Computed values

Ag15CuP16N32 in I-4
functional: r²SCANh
magnetic moment per atom: 0.00 μ_B/atom